Calculated properties

Compound & Space group & System & Theory & Work function Φ [eV] \\
\hline
Cu1 In3 Li2 Pd2 Ti3 & I-4m2 & (112)-oriented surface & r2SCAN & 3.27 \\
Ge2 Ir2 La4 Sn3 & C2/m & (10-1)-oriented surface & r2SCAN & 2.88 \\
Ta2N & P42/mnm & (201) surface & r2SCAN & 3.65 \\
Hf1 Mo1 Nb4 Ti2 & R-3m & (11-20)-oriented surface & r2SCAN & 4.47 \\